Simulation summary

At the HSE06 level, H$_2$Ca$_2$O$_3$ (space group P$\bar{3}$m1) (+0.8% uniaxial strain along [11-20]) (remark: doubtful) shows a directional harmonic mean hole mass ⟨1/m$_h$*⟩⁻¹ of 1.496 m_e.